Computed values

La-doped layered hexagonal GaN (16.7% of cation sites, layers held flat), lattice-matched in plane to wurtzite (0001), biaxially strained by -3%, one SQS supercell (Ga40La8N48) / LDA (remark: not checked against measurements) / energy relative to the wurtzite film 438.4 meV per formula unit
Ru(10-10) (clean surface), reaction H2 → H* + H*, 0.92 nm² slab cell, gas phase at 10 Pa / transition-state theory on optB88-vdW//r²SCAN+rVV10 (remark: r2SCAN+rVV10 missed its lab check on barriers; its electronic state is in doubt; no saddle was found; r2SCAN+rVV10's magnetism here may be an artefact) / log10 of the reactive sticking coefficient at 250 °C 0.0
dried amorphous SiO2 substrate with exposed, strained silicon sites and 1.4 × 10¹⁴ free OH groups per cm², C atom (bonded to 2 H, N and C) of intact adsorbed BuNH2, surface coverage 0.69 nm⁻² / HSE06 ΔSCF on r²SCAN+rVV10 geometries (remark: not checked against measurements; one small patch, and a learned potential made the glass; the surface is metastable, as it has a lower form) / core-level C 1s binding-energy shift (relative to C bonded to 2 H, N and C in gaseous BuNH2) 1.29 eV
Cl⁻ production by DEA to gas-phase MoSCl4 with MoSCl3 as the neutral fragment / r²SCAN-D4//ωB97X-D3(BJ) (remark: not checked against measurements) / thermochemical threshold at 0 K -1.16 eV
gas-phase DI channel e⁻ + NbCl2 → 2e⁻ + NbCl⁺ + Cl / B2GP-PLYP-D3(BJ)//ωB97X-D3(BJ) (remark: not checked against measurements) / thermochemical threshold at 0 K 12.22 eV
amorphous Ta2O5 with 4.7 OH per nm², band of the O-H stretch of hydrogen-bonded OH bonded to Ta (one mode per cell), 1.3 nm² cell / r²SCAN+rVV10 (remark: such values missed their lab check in r2SCAN+rVV10; one small patch, and a learned potential made the glass; rough for a hydrogen-bonded group) / anharmonic vibrational frequency in the Morse approximation 3254 cm-1
the gas-phase reaction MoCp(CO)2(NO) → MoCp(CO)(NO) + CO / r²SCAN-D4//PBE0-D3(BJ) (remark: the same calculation in ωB97M-V missed its lab check; a ground state's spin is unsure) / enthalpy change for the reaction at 298 K 238.6 kJ mol⁻¹
product adduct in the gas-phase ligand-exchange reaction of RhCl3 with Al(C2H5)3 to give Rh(C2H5)Cl2 and Al(C2H5)2Cl, 2S+1 = 1 / ωB97M-V//ωB97X-D3(BJ) (remark: not checked against measurements; a ground state's spin is unsure) / relative enthalpy at 298 K (vs. separated reactants) -416.3 kJ mol⁻¹
MoH2(ads) → MoH(ads) + H(ads) on the Mo(111) surface / RPBE//rev-vdW-DF2 / forward activation barrier from the adsorbed reactant 0.32 eV
TiF4(a) → TiF3(a) + F(a) on TiN(100)-N/Ti / harmonic transition-state theory on r²SCAN+rVV10//rev-vdW-DF2 (remark: the same calculation in rev-vdW-DF2 missed its lab check on barriers) / log10 of the forward rate constant in s⁻¹ at 200 °C -9.3 / log10 of the forward rate constant in s⁻¹ at 300 °C -5.3 / log10 of the forward rate constant in s⁻¹ at 400 °C -2.5 / log₁₀(k_−1/s⁻¹), reverse step, per site with θ = 1 for each reacting adsorbate, T = 300 °C 5.4 / log10 of the reaction probability per gas-surface collision at 300 °C 0.0
gaseous GeMe2Cl2 / PBE0-D3(BJ) / distance from the central Ge to the ligand C atom 1.927 Å / distance from the central Ge to the ligand Cl atom 2.157 Å / IAO atomic charge at the Ge centre 1.07 e / Bader charge of the central Ge atom 1.77 e
amorphous In-Ga-Zn oxide (In:Ga:Zn = 2:2:1), O atom (neighbours Ga at 1.82 Å (which has 4 O), Zn at 2.04 Å (5 O), In at 2.20 Å (6 O)), defect-free, quenched sample 1 / LAK ΔSCF on r²SCAN geometries (remark: not checked against measurements; a learned potential made the glass) / O 1s core-level binding energy shift relative to the O average in the defect-free film 0.24 eV
reaction Ni(Cp)* → Ni(cyclo[CCHCHCHCH])* + H* on Ni/Si-terminated NiSi(010) (axes b < a < c) / rev-vdW-DF2 (remark: this method puts whole depositions too far uphill) / energy of reaction with all species adsorbed separately 0.23 eV
O vacancy near the interface of SiO2 on the (0001) and (000-1) faces of 4H-SiC, 3.1 Å into the amorphous SiO2 from interface 1, the Si face, (0001), of 4H-SiC against SiO2, total charge 0, reaction: Si-Si + H2O → Si-OH + H-Si / r²SCAN+rVV10 (remark: one path at one site in one model; not checked against measurements) / ΔE = E_final − E_initial -0.88 eV
the reaction TaHCl4* + H* → TaCl4* + H2* on Al-terminated Al3Ta(110) / r²SCAN+rVV10//rev-vdW-DF2 (remark: the same calculation in rev-vdW-DF2 missed its lab check; a lower minimum lies just before the saddle) / E_act vs. separately adsorbed reactants 1.03 eV
gas-phase dissociation Mo(EtCp)H2⁻ → Mo(EtCp)H + H⁻ / ωB97M-V//ωB97X-D3(BJ) (remark: not checked against measurements; a ground state's spin is unsure) / dissociation energy at 0 K 3.15 eV
pair of bare Co(0001) and, as its reference, amorphous SiO2 with 4.1 OH/nm², initial uptake of HfCl4 after the inhibitor (dimethylamino)trimethylsilane (100 Pa; a full layer wherever it stays), precursor gas at 10 Pa / transition-state theory on optB88-vdW//r²SCAN+rVV10 (no better than guessing on published processes) (remark: r2SCAN+rVV10 missed its lab check on sticking probabilities; first steps on ideal surfaces, not a film's selectivity; one patch of a glass that a learned potential made; the slab has a lower form; this approach missed its lab check on selectivity; uptake on Co(0001) is rough; uptake on SiO2 may be too high) / log10 of the uptake rate ratio of Co(0001) to SiO2 at 150 °C 12.7 / log10 of the uptake rate ratio of Co(0001) to SiO2 at 250 °C 11.2
gas-phase reaction SiMe3(StBu) → SiMe3(SH) + Me2C=CH2 / PBE0-D3(BJ) (remark: not checked against measurements) / ΔH(298 K) of reaction 73.3 kJ mol⁻¹ / reaction entropy at a temperature of 298 K and a pressure of 1 bar 189 J/(mol K)
InGaZnO4 in the amorphous state, In atom (neighbours O at 2.03, 2.12 and 2.21 Å; nearest metal Ga at 3.00 Å; 3.94 Å from the defect) with the most spin in its sphere at an O vacancy holding one H (charge 0; as H on metal; the missing O was bonded to 3 In and 1 Zn; nearest metals In at 2.1 Å, Zn at 2.3 Å, In at 2.5 Å, In at 2.8 Å and Ga at 3.0 Å) / LAK on r²SCAN geometries (remark: a learned potential made the glass; this form is never the stable one in HSE06) / integrated s spin density within the atom's PAW sphere 0.214 electrons / p-electron spin moment of the atom within its PAW sphere 0.100 electrons / d spin density integrated over the atom's PAW sphere -0.008 electrons
HZO (Pc), lanthanum atom occupying a hafnium lattice site, polar orthorhombic phase, Hf and Zr in alternate (001) planes, charge +1, spin 1, about C1 symmetry, nucleus: Hf with 7 O at 2.01 to 2.24 Å, 2.2 Å from the atom with the most spin / DD-PBE0 on HSE06 geometries (remark: a lower, rearranged state exists; the defect's images may have set the spin's place) / spin density integrated over the atom's Voronoi cell -0.017 electrons
aluminum (Fm-3m), (111) cleavage with Te replacing Al atoms at the fracture plane, 3.63 Te atoms/nm² (1 per 4 primitive surface cells), charge-neutral supercell, cleaved between atomic layers 2.30 Å apart / r2SCAN (remark: the guests' form in the crystal is probably only metastable) / rigid-body separation energy E_sep at a crack opening of 0.25 Å 0.078 J/m² / rigid-body separation energy E_sep at a crack opening of 0.45 Å 0.229 J/m² / rigid-body separation energy E_sep at a crack opening of 0.65 Å 0.390 J/m² / rigid-body separation energy E_sep at a crack opening of 0.9 Å 0.570 J/m² / rigid-body separation energy E_sep at a crack opening of 1.4 Å 0.844 J/m² / rigid-body separation energy E_sep at a crack opening of 2.2 Å 1.092 J/m²
PZT 50/50 (R3m), cerium atom occupying a lead lattice site, lattice site of multiplicity 3 and Wyckoff letter a, bonded to 9 O, bond lengths averaging 2.77 Å / DD-RSH-CAM (remark: not checked against measurements) / zero-phonon transition energy for electron capture by the q = +2 defect 3.04 eV / reorganisation energy λ for electron capture by a centre of charge +2 1.52 eV / mean phonon energy of the q → q − 1 electron-capture transition with q = +2 63 meV / classical barrier for electron capture by multiphonon emission at a center of charge +2 0.38 eV / vertical emission energy for radiative electron capture by the +2 state 1.52 eV / luminescence band width at 300 K for capture of an electron by the defect with charge +2 0.79 eV
otherwise clean Si(001)-2×1, with its top layer of Ge, reaction Cl* + H* → HCl(g) (recombinative desorption) at neighbouring atoms of two dimers in one row (Ge-Cl and Ge-H), 2.36 nm² cell / r²SCAN+rVV10 (remark: not checked against measurements) / ΔE_rxn (separated products) 1.76 eV / E_rxn, adsorbed final state, no desorption 1.31 eV / desorption energy E_des (gaseous product) 0.45 eV
gas-phase dissociative ionization e⁻ + RhCp(CO)(py) → RhCp(CO)⁺ + pyridine + 2 e⁻, py: pyridine / B2GP-PLYP-D3(BJ)//ωB97X-D3(BJ) (remark: not checked against measurements) / thermochemical threshold at 0 K 8.54 eV
Wulff shape of α (corundum, R-3c) Al2O3, bare, built from the faces (0001), (01-12), (10-10), (11-20) / r²SCAN+rVV10 (remark: not checked against measurements) / area share of the (11-20) faces 16 % / area share of the (0001) faces 17 % / area share of the (01-12) faces 57 % / area share of the (10-10) faces 10 %
H-Ge(100) surface (2×1, 1 H on each dimer atom), etch step (*Ge)GeF3 + HF(g) → *GeH + GeF4(g) (HF breaking the last Ge-Ge back bond; once the site has reacted with 2 HF), A_cell = 1.28 nm² / HSE06-D3(BJ)//r²SCAN+rVV10 (remark: not checked against measurements; may include the relief of strain in an etched pit) / ΣE(isolated products) − ΣE(isolated reactants) 0.54 eV / ΔE_rxn from isolated reactants to adsorbed products (before desorption) 0.62 eV / desorption energy E_des of the volatile product -0.08 eV
pentamolybdenum trisilicide (I4/mcm), Si_Mo–V_Mo defect complex / RPBE + transition-state theory with r²SCAN vibrations (remark: the same calculation in r2SCAN missed its lab check on diffusion in compounds; a lower path may exist) / log10 of the defect diffusivity in the basal plane in cm²/s at 300 °C -34.1
Si-H bond cleavage in Si(GeH3)2F-H (a cluster model of SiGe) by F⁻ in aqueous solution, extra explicit waters: 3, etchant: 1 M, mechanism: associative / ωB97M-V/C-PCM//B3LYP-D4 (remark: this method missed its lab check) / ΔG of the reactant complex vs. separated reactants (25 °C) 25.3 kJ mol⁻¹ / ΔG of the adduct intermediate with respect to the separate reactants at 25 °C -4.4 kJ mol⁻¹ / G(TS2) − G(separated reactants) for the Si–H bond-breaking and H-transfer step at 25 °C 93.9 kJ mol⁻¹ / free energy of the product complex with respect to the isolated reactants at 25 °C -88.8 kJ mol⁻¹
monoclinic hafnia, lithium atom occupying a hafnium lattice site, spin magnetic moments of 0 and 1 μB in charge states -1 and -2, respectively, metastable in charge state -2 / r2SCAN (remark: one charge is never the lowest (negative U); this method missed its lab check) / double acceptor level (−1/−2) above Ev 1.04 eV / double acceptor level (−1/−2) below Ec 3.54 eV
amorphous In-Ga-Zn oxide (In:Ga:Zn = 1:2:1), Ga atom (bonded to 5 O; to 4 O without the defect; 2.33 Å from the defect) at interstitial H (charge -1; as a hydroxyl; nearest metals Ga at 2.3 Å, In at 2.4 Å, Ga at 2.6 Å, Zn at 2.6 Å and In at 2.6 Å) / LAK on r²SCAN geometries (remark: such values missed their lab check; a learned potential made the glass; metals trap two of the electrons, and in HSE06 such forms are almost never as stable as charge +1; includes a lasting rearrangement of the glass) / nuclear quadrupole coupling constant C_Q of ⁷¹Ga 15.7 MHz
reaction ZrCl2* + H* → ZrCl* + HCl* on Si-terminated ZrSi2(021) (axes c < a < b) / r²SCAN+rVV10//rev-vdW-DF2 (remark: this method puts whole depositions too far uphill) / energy of reaction with all species adsorbed separately 2.22 eV
PH3 on the Al-terminated (001) surface of θ-phase CuAl2 / rev-vdW-DF2 / adsorption-induced change in zero-point energy 0.06 eV / net atoms-in-molecules (AIM) charge of the adsorbate -0.13 e / ΔWF on adsorption, 1.46 nm² per adsorbate -0.42 eV / highest harmonic vibrational frequency of the adsorbate 2342 cm-1